Relaxed structures from a DFT study of a Si vacancy near the interface of Al2O3 on 4H-SiC(0001)

They can include metastable forms and reference structures, such as a clean host or a free molecule. Learned potentials proposed many of the starting structures, and made any amorphous part.

A periodic cell (Al50C75H4O81Si74), relaxed in r2SCAN:
284
Lattice="11.0974 0 0 -0.4268 11.0892 0 0.2194 0.2714 24.2736" pbc="T T T"
C 8.188 0.791 0.124
C 10.341 3.074 0.224
C 7.324 3.743 0.213
C 4.29 4.436 0.177
C 6.49 6.652 0.224
C 0.446 8.201 0.217
C 5.592 9.625 0.187
C 0.07 0.082 0.297
C 5.185 1.511 0.325
C 3.439 7.518 0.305
C 8.685 8.907 0.262
C 2.6 10.473 0.305
C 2.228 2.328 0.394
C 1.304 5.234 0.382
C 9.468 5.974 0.429
Si 6.496 0.261 0.813
Si 8.618 2.517 0.791
Si 5.617 3.267 0.844
Si 4.747 6.187 0.775
Si 6.897 8.396 0.794
Si 0.472 1.832 0.889
Si 7.738 5.449 0.906
Si 1.713 7.015 0.885
Si 3.937 9.213 0.931
Si 0.887 9.89 0.898
Si 9.012 10.676 0.857
Si 3.51 1.063 1.009
Si 2.648 4.051 1.008
Si 9.919 7.694 0.996
Si 10.717 4.737 1.055
C 6.496 0.297 2.734
C 8.618 2.523 2.723
C 5.613 3.267 2.75
C 4.744 6.223 2.716
C 6.913 8.436 2.715
C 0.512 1.795 2.783
C 7.74 5.476 2.795
C 1.764 6.972 2.796
C 3.917 9.216 2.814
C 0.939 9.916 2.791
C 9.043 10.661 2.755
C 3.505 1.044 2.861
C 2.631 4.02 2.854
C 10.734 4.741 2.884
C 9.886 7.701 2.853
Si 1.779 0.549 3.433
Si 9.886 1.298 3.392
Si 6.91 2.032 3.364
Si 3.927 2.784 3.446
Si 9.009 4.242 3.428
Si 6.026 4.993 3.392
Si 3.055 5.754 3.426
Si 8.158 7.212 3.427
Si 5.198 7.944 3.374
Si 2.219 8.694 3.446
Si 10.321 9.433 3.423
Si 7.336 10.155 3.38
Si 0.922 3.506 3.464
Si 0.07 6.479 3.472
Si 4.401 10.914 3.478
C 1.789 0.543 5.32
C 9.885 1.295 5.29
C 6.913 2.066 5.26
C 3.914 2.767 5.328
C 0.918 3.502 5.339
C 9.023 4.269 5.308
C 6.022 4.995 5.29
C 3.046 5.731 5.319
C 0.065 6.478 5.348
C 8.14 7.23 5.338
C 5.183 7.937 5.282
C 10.337 9.425 5.304
C 7.349 10.144 5.273
C 2.243 8.694 5.354
C 4.436 10.923 5.412
Si 3.504 1.032 5.948
Si 0.495 1.771 5.939
Si 8.604 2.549 5.905
Si 5.625 3.266 5.915
Si 2.625 3.997 5.945
Si 10.729 4.744 5.949
Si 7.726 5.492 5.927
Si 4.75 6.218 5.931
Si 9.862 7.711 5.94
Si 0.941 9.906 5.95
Si 9.047 10.64 5.903
Si 6.648 0.369 6.033
Si 1.776 6.963 5.96
Si 6.838 8.47 5.965
Si 3.971 9.184 5.998
C 3.451 1.01 7.823
C 0.472 1.757 7.82
C 8.571 2.546 7.782
C 5.613 3.246 7.799
C 2.606 3.972 7.83
C 10.706 4.725 7.83
C 7.711 5.5 7.806
C 4.728 6.189 7.819
C 1.739 6.934 7.839
C 9.809 7.71 7.815
C 0.942 9.875 7.831
C 9.023 10.628 7.774
C 6.675 8.553 7.899
C 4.051 9.134 7.934
Si 8.072 0.769 8.198
Si 5.126 1.53 8.44
Si 10.27 2.982 8.435
Si 7.301 3.775 8.444
Si 4.313 4.46 8.448
Si 9.418 5.978 8.445
Si 8.491 8.948 8.449
Si 10.728 11.109 8.433
Si 2.18 2.244 8.463
Si 1.317 5.2 8.463
Si 6.413 6.703 8.472
Si 3.453 7.401 8.479
Si 0.445 8.162 8.461
Si 2.656 10.372 8.483
C 5.438 9.277 8.609
C 5.51 9.514 10.149
C 8.035 0.723 10.178
C 5.135 1.507 10.288
C 10.232 2.944 10.317
C 4.306 4.439 10.34
C 9.432 5.973 10.315
C 6.437 6.647 10.348
C 8.534 8.904 10.313
C 10.694 11.085 10.309
C 2.17 2.238 10.372
C 7.297 3.765 10.356
C 1.301 5.16 10.364
C 3.413 7.369 10.363
C 0.453 8.131 10.355
C 2.583 10.385 10.38
Si 6.35 0.18 10.839
Si 8.494 2.433 10.841
Si 0.438 1.725 10.904
Si 5.607 3.22 10.912
Si 10.661 4.689 10.933
Si 3.831 9.089 10.934
Si 8.938 10.634 10.85
Si 3.461 1.023 10.976
Si 2.6 3.961 10.954
Si 7.767 5.502 11.032
Si 4.736 6.168 10.963
Si 1.71 6.872 10.975
Si 9.823 7.698 10.959
Si 6.832 8.373 10.962
Si 0.87 9.854 10.953
H 0.461 1.677 12.38
O 8.371 2.338 12.506
O 10.586 4.669 12.52
H 4.707 6.135 12.455
O 9.008 10.748 12.487
O 5.694 11.179 12.46
O 5.605 3.154 12.585
O 2.757 3.981 12.634
O 1.788 6.83 12.641
O 9.702 7.89 12.612
O 6.854 8.271 12.566
O 3.719 9.157 12.59
O 0.849 9.669 12.6
O 3.639 1.114 12.652
O 7.996 5.679 12.667
Al 4.237 10.725 13.424
Al 8.068 7.438 13.544
Al 4.005 2.874 13.56
Al 9.512 1.063 13.686
Al 9.361 4.179 13.665
Al 1.979 8.455 13.67
Al 10.126 9.436 13.672
Al 6.909 2.414 13.77
Al 2.53 5.403 13.925
O 10.272 2.641 14.114
O 10.437 11.13 14.366
O 7.915 1.032 14.573
O 5.167 1.973 14.639
O 7.749 3.8 14.572
O 8.65 8.925 14.599
O 2.696 10.109 14.568
O 3.92 4.381 14.722
O 2.854 7.067 14.724
O 1.998 1.671 14.842
O 0.435 8.758 14.767
Al 1.061 11.039 14.829
Al 0.668 2.793 15.027
O 1.241 4.54 14.954
O 9.755 5.279 15.052
O 5.137 10.445 15.1
O 7.589 6.828 15.227
Al 7.924 5.153 15.736
Al 6.667 11.169 15.754
Al 0.133 5.495 15.982
Al 3.806 9.612 16.041
Al 4.738 1.381 16.234
Al 8.129 8.388 16.212
Al 4.434 4.393 16.406
Al 2.831 7.162 16.482
O 10.939 2.391 16.62
O 0.967 6.892 16.632
Al 0.357 8.618 16.593
O 0.571 10.677 16.589
O 6.232 4.375 16.741
O 4.521 8.004 16.814
O 2.297 8.884 16.828
O 6.394 1.368 16.891
O 7.349 10.013 16.887
O 3.46 11.122 16.992
O 4.047 2.774 17.127
O 9.688 8.46 17.142
O 8.877 5.067 17.315
O 3.248 5.532 17.258
Al 0.225 0.941 17.54
O 0.338 4.704 17.636
Al 6.843 2.938 17.69
O 7.284 7.441 17.708
Al 10.03 3.57 17.751
Al 1.913 10.441 17.833
O 8.524 2.623 18.084
Al 5.621 7.78 18.194
O 1.838 1.094 18.359
Al 1.874 5.171 18.409
Al 8.644 6.484 18.358
O 9.649 11.224 18.529
Al 3.27 2.113 18.57
O 0.574 9.078 18.61
Al 7.114 10.315 18.675
O 5.538 9.479 18.883
Al 9.893 9.087 18.976
O 10.629 2.621 19.235
O 2.374 3.556 19.195
O 2.705 9.982 19.32
Al 9.149 1.46 19.401
O 6.159 3.461 19.352
O 9.825 7.247 19.417
O 4.596 1.187 19.469
O 5.357 6.462 19.509
O 7.364 0.813 19.552
O 8.177 9.301 19.605
O 1.696 6.439 19.674
Al 4.305 10.47 19.67
O 8.137 5.514 19.765
Al 1.775 8.433 19.835
Al 6.477 5.117 19.942
Al 1.011 2.84 20.116
Al 5.921 2.047 20.453
O 3.358 8.124 20.638
Al 9.443 6.294 20.922
O 10.2 9.706 20.934
O 1.53 1.369 21.039
Al 4.431 6.894 21.054
O 9.627 1.157 21.201
O 0.693 4.186 21.192
Al 1.523 5.819 21.425
Al 8.517 9.19 21.405
O 4.511 10.327 21.433
Al 11.169 0.256 21.491
O 1.363 9.135 21.523
O 4.434 2.556 21.605
O 3.435 5.47 21.6
O -0.057 6.859 21.729
O 8.289 7.4 21.713
O 7.217 2.343 21.788
O 6.454 5.147 21.781
O 5.73 7.881 21.853
O 9.265 4.699 22.016
O 7.271 10.362 21.971
Al 2.994 1.442 22.135
Al 3.025 9.34 22.061
Al 8.269 0.944 22.384
Al 7.671 3.961 22.519
Al 0.007 8.53 22.54
Al 5.752 9.601 22.494
Al 3.955 4.067 22.621
Al 6.889 6.788 22.57
Al 10.861 4.212 22.74
O 0.414 0.348 23.144
O 9.379 9.152 23.117
O 2.779 10.969 23.054
O 2.627 2.817 23.191
O 1.246 5.271 23.223
O 3.535 8.068 23.154
H 5.37 1.766 23.505
H 9.737 6.296 23.615

A periodic cell (Al50C75H4O81Si74, net moment 4 μB), relaxed in r2SCAN:
284
Lattice="11.0974 0 0 -0.4268 11.0892 0 0.2194 0.2714 24.2736" pbc="T T T"
C 8.167 0.785 0.117
C 10.316 3.067 0.217
C 7.303 3.733 0.207
C 4.269 4.427 0.169
C 6.473 6.643 0.218
C 0.427 8.195 0.201
C 5.574 9.616 0.173
C 0.046 0.079 0.289
C 5.163 1.506 0.308
C 3.419 7.501 0.271
C 8.666 8.901 0.257
C 2.576 10.465 0.278
C 2.201 2.325 0.373
C 1.281 5.223 0.372
C 9.449 5.966 0.421
Si 6.473 0.254 0.796
Si 8.596 2.509 0.785
Si 5.596 3.26 0.834
Si 4.729 6.177 0.759
Si 6.88 8.388 0.784
Si 0.447 1.828 0.881
Si 7.72 5.436 0.896
Si 1.693 7.003 0.86
Si 3.912 9.196 0.892
Si 0.861 9.885 0.877
Si 8.989 10.671 0.85
Si 3.48 1.061 0.976
Si 2.627 4.044 0.998
Si 10.694 4.728 1.048
Si 9.905 7.687 0.982
C 6.459 0.289 2.716
C 8.593 2.512 2.718
C 5.591 3.262 2.741
C 4.726 6.215 2.7
C 6.898 8.428 2.705
C 9.014 10.658 2.75
C 3.462 1.05 2.82
C 0.482 1.794 2.777
C 2.609 4.016 2.845
C 7.723 5.459 2.781
C 1.741 6.956 2.768
C 9.875 7.696 2.836
C 3.88 9.194 2.767
C 0.903 9.917 2.769
C 10.709 4.731 2.879
Si 5.176 7.938 3.349
Si 1.747 0.548 3.415
Si 9.859 1.293 3.392
Si 6.884 2.025 3.351
Si 3.904 2.78 3.432
Si 8.988 4.225 3.429
Si 6.009 4.988 3.384
Si 3.039 5.751 3.413
Si 8.154 7.191 3.396
Si 2.174 8.681 3.4
Si 10.289 9.431 3.415
Si 7.307 10.153 3.367
Si 4.333 10.902 3.402
Si 0.901 3.502 3.459
Si 0.052 6.469 3.458
C 1.753 0.548 5.306
C 9.862 1.292 5.295
C 6.878 2.037 5.255
C 3.896 2.771 5.316
C 0.906 3.502 5.335
C 9.002 4.238 5.317
C 6.013 4.993 5.287
C 3.04 5.736 5.309
C 0.053 6.464 5.335
C 8.159 7.196 5.285
C 5.17 7.942 5.261
C 2.173 8.678 5.29
C 10.29 9.432 5.305
C 7.303 10.156 5.269
C 4.318 10.902 5.289
Si 6.453 0.3 5.885
Si 3.464 1.041 5.928
Si 0.473 1.776 5.938
Si 8.573 2.515 5.927
Si 5.607 3.267 5.92
Si 2.616 4.006 5.94
Si 10.714 4.735 5.946
Si 7.723 5.479 5.926
Si 4.747 6.228 5.928
Si 1.761 6.959 5.947
Si 9.861 7.702 5.931
Si 6.87 8.437 5.898
Si 3.896 9.175 5.902
Si 0.902 9.911 5.933
Si 9.003 10.656 5.921
C 6.492 0.506 7.714
C 7.019 8.288 7.733
C 3.691 9.121 7.743
C 3.458 1.047 7.813
C 0.478 1.775 7.822
C 8.579 2.522 7.819
C 5.603 3.285 7.811
C 2.614 4.002 7.826
C 10.717 4.734 7.828
C 7.739 5.471 7.811
C 4.747 6.226 7.823
C 1.756 6.94 7.833
C 9.877 7.7 7.81
C 0.894 9.907 7.819
C 9.003 10.656 7.809
Si 5.16 1.549 8.437
Si 10.286 3.004 8.442
Si 4.321 4.503 8.45
Si 10.715 11.135 8.443
Si 8.149 0.782 8.453
Si 2.187 2.278 8.451
Si 7.31 3.768 8.462
Si 1.326 5.22 8.465
Si 9.439 5.984 8.45
Si 6.453 6.695 8.476
Si 3.471 7.441 8.474
Si 0.481 8.176 8.457
Si 8.586 8.936 8.457
Si 2.603 10.426 8.466
C 8.119 0.782 10.345
C 5.169 1.554 10.308
C 10.271 2.988 10.323
C 4.322 4.494 10.346
C 9.457 5.998 10.323
C 8.574 8.935 10.334
C 10.72 11.119 10.327
C 2.193 2.283 10.361
C 7.316 3.791 10.379
C 1.327 5.207 10.369
C 6.467 6.696 10.363
C 3.457 7.446 10.372
C 0.485 8.164 10.351
C 2.604 10.426 10.367
C 5.588 9.66 10.698
Si 0.471 1.764 10.913
Si 8.556 2.504 10.902
Si 5.611 3.274 10.94
Si 8.993 10.654 10.926
Si 6.412 0.339 11.022
Si 3.479 1.067 10.964
Si 2.619 4.006 10.958
Si 10.693 4.726 10.953
Si 7.793 5.526 11.048
Si 4.762 6.221 10.969
Si 1.748 6.919 10.978
Si 9.863 7.717 10.971
Si 6.898 8.396 11.045
Si 3.844 9.164 11.007
Si 0.897 9.885 10.959
H 0.502 1.718 12.387
O 10.593 4.66 12.536
H 4.727 6.191 12.461
O 3.61 1.16 12.638
O 8.431 2.44 12.562
O 5.585 3.205 12.611
O 2.761 4.024 12.639
O 1.833 6.874 12.642
O 9.77 7.882 12.627
O 6.953 8.221 12.64
O 0.873 9.69 12.604
O 9.069 10.733 12.56
O 6.196 0.472 12.67
O 8.04 5.652 12.685
O 3.69 9.272 12.666
Al 4.232 10.889 13.523
Al 3.984 2.909 13.579
Al 9.325 4.122 13.646
Al 8.166 7.396 13.594
Al 6.889 2.312 13.727
Al 2.024 8.511 13.681
Al 10.188 9.44 13.699
Al 9.57 1.054 13.766
Al 2.543 5.446 13.934
O 10.313 2.638 14.136
O 10.494 11.136 14.414
O 7.972 1.02 14.623
O 5.086 1.907 14.637
O 7.714 3.746 14.596
O 8.732 8.891 14.634
O 2.713 10.201 14.635
O 3.925 4.404 14.739
O 2.881 7.106 14.736
O 0.486 8.765 14.783
O 2.033 1.732 14.874
Al 1.102 11.104 14.889
O 1.254 4.584 14.962
O 9.745 5.239 15.046
Al 0.691 2.839 15.052
O 5.165 10.446 15.144
O 7.62 6.814 15.257
Al 7.918 5.119 15.731
Al 6.686 11.181 15.792
Al 0.118 5.515 15.978
Al 3.828 9.626 16.081
Al 8.149 8.383 16.231
Al 4.731 1.393 16.271
Al 4.434 4.415 16.424
Al 2.838 7.177 16.494
O 10.952 2.405 16.631
O 0.972 6.902 16.638
Al 0.374 8.631 16.607
O 0.589 10.702 16.624
O 6.227 4.396 16.761
O 4.53 8.01 16.832
O 6.395 1.392 16.895
O 2.313 8.898 16.862
O 7.369 10.014 16.909
O 3.481 11.13 17.05
O 4.05 2.796 17.147
O 9.705 8.466 17.159
O 8.876 5.061 17.317
O 3.248 5.55 17.272
Al 0.228 0.965 17.571
O 0.332 4.719 17.636
Al 6.846 2.957 17.693
Al 10.028 3.578 17.748
O 7.29 7.449 17.725
Al 1.917 10.461 17.866
O 8.523 2.627 18.089
Al 5.625 7.781 18.211
O 1.843 1.124 18.381
Al 1.865 5.188 18.409
Al 8.639 6.473 18.361
O 9.654 11.229 18.545
Al 3.277 2.138 18.591
O 0.579 9.078 18.62
Al 7.12 10.312 18.691
O 5.539 9.486 18.891
Al 9.897 9.075 18.98
O 10.63 2.618 19.226
O 2.373 3.579 19.206
Al 9.143 1.465 19.399
O 6.157 3.461 19.357
O 9.821 7.236 19.421
O 2.681 10.023 19.369
O 4.598 1.198 19.478
O 5.355 6.459 19.517
O 7.364 0.813 19.556
O 8.185 9.298 19.616
O 1.685 6.45 19.682
Al 4.303 10.478 19.67
O 8.131 5.505 19.767
Al 1.78 8.426 19.83
Al 6.469 5.116 19.944
Al 1.008 2.844 20.107
Al 5.919 2.048 20.453
O 3.388 8.14 20.59
Al 9.431 6.284 20.923
O 10.206 9.702 20.948
O 1.514 1.372 21.037
Al 4.421 6.896 21.06
O 9.616 1.166 21.199
O 0.671 4.185 21.182
Al 1.5 5.817 21.425
Al 8.517 9.184 21.409
O 4.516 10.335 21.435
Al 11.153 0.266 21.484
O 1.367 9.08 21.519
O 4.42 2.562 21.602
O 3.416 5.475 21.598
O 11.017 6.843 21.737
O 8.281 7.394 21.713
O 7.202 2.339 21.79
O 6.441 5.145 21.782
O 5.728 7.882 21.85
O 9.246 4.688 22.015
Al 3.026 9.336 22.032
O 7.271 10.361 21.966
Al 2.981 1.444 22.12
Al 8.259 0.944 22.378
Al 7.654 3.956 22.516
Al -0.007 8.522 22.526
Al 5.754 9.601 22.481
Al 3.932 4.068 22.612
Al 6.881 6.785 22.566
Al 10.841 4.199 22.732
O 2.749 10.962 23.026
O 0.384 0.358 23.138
O 3.516 8.04 23.114
O 9.365 9.148 23.116
O 2.596 2.82 23.171
O 1.226 5.253 23.216
H 5.356 1.769 23.487
H 9.723 6.285 23.608

A periodic cell (Al50C75H4O81Si74, charge +2), relaxed in r2SCAN:
284
Lattice="11.0974 0 0 -0.4268 11.0892 0 0.2194 0.2714 24.2736" pbc="T T T"
C 8.172 0.776 0.126
C 10.319 3.061 0.225
C 7.31 3.726 0.212
C 4.28 4.419 0.181
C 6.479 6.637 0.224
C 0.434 8.191 0.206
C 5.58 9.608 0.184
C 0.052 0.07 0.3
C 5.172 1.497 0.322
C 3.424 7.497 0.29
C 8.67 8.894 0.263
C 2.584 10.46 0.293
C 2.209 2.319 0.375
C 1.287 5.22 0.378
C 9.456 5.961 0.427
Si 6.482 0.244 0.799
Si 8.599 2.5 0.787
Si 5.606 3.25 0.84
Si 4.736 6.171 0.761
Si 6.886 8.381 0.78
Si 0.453 1.823 0.876
Si 7.727 5.428 0.891
Si 1.698 7.001 0.866
Si 3.919 9.19 0.904
Si 0.871 9.877 0.885
Si 8.992 10.663 0.854
Si 3.486 1.057 0.981
Si 2.633 4.038 0.995
Si 10.701 4.721 1.048
Si 9.913 7.681 0.979
C 6.467 0.274 2.737
C 8.592 2.499 2.735
C 4.738 6.211 2.719
C 6.908 8.417 2.72
C 3.469 1.045 2.83
C 0.488 1.787 2.779
C 5.604 3.247 2.76
C 2.616 4.011 2.848
C 7.733 5.449 2.789
C 1.753 6.957 2.786
C 9.885 7.688 2.844
C 3.896 9.188 2.791
C 0.919 9.906 2.788
C 9.019 10.647 2.768
C 10.717 4.724 2.885
Si 1.752 0.545 3.413
Si 9.867 1.287 3.389
Si 6.887 2 3.375
Si 3.909 2.777 3.43
Si 8.997 4.21 3.425
Si 6.018 4.975 3.381
Si 3.045 5.744 3.41
Si 8.167 7.179 3.382
Si 5.191 7.934 3.352
Si 2.198 8.679 3.423
Si 10.304 9.423 3.412
Si 7.312 10.139 3.37
Si 4.339 10.899 3.406
Si 0.91 3.494 3.455
Si 0.067 6.459 3.455
C 1.754 0.548 5.309
C 9.866 1.285 5.297
C 6.871 1.984 5.315
C 3.897 2.772 5.319
C 0.913 3.496 5.338
C 9.011 4.215 5.319
C 6.024 4.978 5.288
C 3.049 5.734 5.31
C 0.076 6.456 5.338
C 8.184 7.175 5.296
C 5.196 7.943 5.313
C 2.223 8.687 5.344
C 10.307 9.423 5.308
C 7.306 10.133 5.321
C 4.314 10.907 5.297
Si 6.421 0.253 5.947
Si 3.455 1.052 5.918
Si 0.475 1.774 5.935
Si 8.573 2.494 5.932
Si 5.607 3.251 5.916
Si 2.619 4.007 5.936
Si 10.725 4.725 5.942
Si 7.738 5.448 5.902
Si 4.751 6.211 5.909
Si 9.894 7.69 5.907
Si 6.921 8.393 5.855
Si 0.92 9.913 5.929
Si 9.022 10.654 5.905
Si 1.782 6.961 5.95
Si 3.939 9.209 5.953
C 3.441 1.067 7.808
C 0.464 1.772 7.825
C 8.537 2.479 7.825
C 5.61 3.265 7.808
C 2.618 4.021 7.828
C 10.723 4.728 7.828
C 7.754 5.472 7.785
C 4.766 6.26 7.794
C 1.798 6.984 7.838
C 9.881 7.686 7.784
C 0.918 9.905 7.818
C 8.974 10.639 7.787
C 6.336 0.108 7.893
C 4.073 9.295 7.907
Si 10.266 2.989 8.45
Si 9.453 5.973 8.44
Si 6.48 6.658 8.411
Si 8.636 8.912 8.402
Si 10.718 11.134 8.45
Si 8.092 0.741 8.47
Si 5.12 1.564 8.453
Si 2.171 2.299 8.46
Si 7.304 3.763 8.468
Si 4.325 4.506 8.454
Si 1.339 5.241 8.474
Si 3.511 7.499 8.487
Si 0.489 8.185 8.461
Si 2.586 10.471 8.485
C 5.258 9.991 8.583
C 5.486 9.764 10.059
C 8.537 8.962 10.248
C 8.105 0.808 10.337
C 5.148 1.597 10.301
C 10.257 3 10.328
C 4.317 4.522 10.343
C 9.437 6.017 10.303
C 6.44 6.762 10.252
C 0.455 8.177 10.345
C 10.707 11.127 10.325
C 2.185 2.3 10.369
C 7.306 3.83 10.378
C 1.31 5.221 10.378
C 3.434 7.461 10.36
C 2.57 10.454 10.365
Si 6.39 0.339 10.928
Si 0.461 1.777 10.919
Si 8.543 2.533 10.92
Si 5.608 3.303 10.946
Si 4.751 6.257 10.937
Si 6.83 8.483 10.863
Si 3.847 9.189 10.911
Si 8.974 10.684 10.908
Si 3.471 1.087 10.988
Si 2.61 4.025 10.969
Si 10.663 4.743 10.95
Si 7.758 5.596 11.011
Si 1.724 6.935 10.983
Si 9.824 7.731 10.952
Si 0.878 9.887 10.977
H 0.496 1.719 12.39
H 4.808 6.247 12.422
O 6.175 0.273 12.534
O 10.504 4.709 12.528
O 6.822 8.438 12.46
O 3.88 9.284 12.531
O 9.044 10.743 12.533
O 8.427 2.447 12.572
O 5.601 3.208 12.607
O 2.769 4.029 12.643
O 7.846 5.868 12.61
O 1.795 6.887 12.637
O 9.665 7.952 12.585
O 0.867 9.661 12.609
O 3.64 1.157 12.653
Al 4.276 10.793 13.448
Al 7.979 7.527 13.508
Al 4 2.896 13.593
Al 9.408 4.086 13.736
Al 1.886 8.433 13.746
Al 10.115 9.439 13.711
Al 9.554 1.047 13.758
Al 6.908 2.422 13.791
Al 2.542 5.405 13.975
O 10.353 2.609 14.14
O 10.491 11.123 14.383
O 2.683 10.084 14.547
O 7.944 1.052 14.599
O 5.169 1.969 14.641
O 7.757 3.827 14.569
O 8.593 8.977 14.585
O 3.927 4.393 14.745
O 2.83 7.07 14.741
O 0.375 8.694 14.787
O 2.066 1.709 14.855
Al 1.108 11.089 14.866
O 1.248 4.556 14.977
Al 0.722 2.807 15.087
O 9.768 5.256 15.065
O 5.147 10.451 15.096
O 7.585 6.859 15.197
Al 7.933 5.187 15.729
Al 6.674 11.181 15.769
Al 0.128 5.505 16.015
Al 3.814 9.608 16.035
Al 8.115 8.4 16.213
Al 4.742 1.399 16.252
Al 4.444 4.409 16.436
Al 2.83 7.168 16.508
O 10.959 2.389 16.636
Al 0.349 8.613 16.628
O 0.584 10.697 16.595
O 6.24 4.389 16.744
O 0.971 6.891 16.669
O 4.519 8.005 16.809
O 2.295 8.892 16.818
O 6.4 1.384 16.891
O 7.344 10.02 16.897
O 3.46 11.124 16.97
O 4.05 2.787 17.141
O 9.675 8.466 17.136
O 8.88 5.08 17.314
O 3.251 5.539 17.274
Al 0.233 0.95 17.583
Al 6.853 2.953 17.694
O 0.34 4.698 17.652
O 7.276 7.44 17.696
Al 10.033 3.571 17.763
Al 1.925 10.451 17.83
O 8.531 2.625 18.091
Al 5.616 7.777 18.196
O 1.856 1.099 18.371
Al 1.875 5.174 18.425
Al 8.635 6.491 18.362
O 9.654 11.206 18.545
Al 3.28 2.125 18.59
O 0.566 9.074 18.601
Al 7.103 10.312 18.684
O 5.53 9.475 18.885
Al 9.882 9.095 18.977
O 10.644 2.59 19.225
O 2.378 3.561 19.213
O 2.699 9.98 19.316
Al 9.147 1.451 19.405
O 6.159 3.457 19.352
O 9.816 7.253 19.419
O 4.598 1.18 19.468
O 5.351 6.457 19.508
O 7.361 0.812 19.556
O 8.167 9.298 19.611
O 1.689 6.443 19.683
Al 4.299 10.461 19.674
O 8.13 5.514 19.765
Al 1.769 8.428 19.827
Al 6.47 5.114 19.94
Al 1.013 2.834 20.12
Al 5.927 2.036 20.445
O 3.361 8.128 20.624
Al 9.433 6.291 20.919
O 1.523 1.36 21.045
Al 4.419 6.888 21.048
O 10.192 9.694 20.95
O 9.622 1.154 21.204
O 0.674 4.181 21.187
Al 1.506 5.815 21.428
Al 8.504 9.18 21.405
O 4.501 10.327 21.439
Al 11.162 0.252 21.491
O 1.357 9.124 21.514
O 4.431 2.548 21.603
O 3.422 5.468 21.605
O 11.026 6.85 21.734
O 8.279 7.393 21.717
O 7.209 2.333 21.793
O 6.44 5.138 21.782
O 5.718 7.873 21.857
O 9.248 4.691 22.019
Al 3.016 9.329 22.048
O 7.262 10.356 21.973
Al 2.994 1.435 22.124
Al 8.262 0.936 22.378
Al 7.658 3.951 22.511
Al -0.011 8.53 22.517
Al 5.745 9.593 22.482
Al 3.949 4.06 22.608
Al 6.878 6.778 22.562
Al 10.841 4.198 22.731
O 2.76 10.958 23.049
O 3.515 8.048 23.142
O 9.362 9.143 23.124
O 0.385 0.332 23.15
O 2.611 2.813 23.177
O 1.224 5.253 23.225
H 5.368 1.76 23.501
H 9.73 6.281 23.613
